We ran DFT-r2SCAN on Mn located at the coincidence interface formed by Ru(0001) and the Al-terminated α-Al2O3(0001) surface (most energetically favourable site, 1 impurity atom per 0.76 nm², cell matching 3:1, misorientation 30°, strain on Al2O3 -1.6%/-1.6%) (remark: an idealized interface, with no sites tried inside the Al2O3) and found that its distance from the Mn solute to the nearest O atom is 2.19 Å, its distance from the Mn solute to the nearest Al atom is 2.57 Å, its distance from the Mn solute to the nearest Ru atom is 2.64 Å, its local magnetic moment of the Mn solute from Hirshfeld analysis is 3.45 μB and its Voronoi volume of the Mn solute is 13.4 Å³.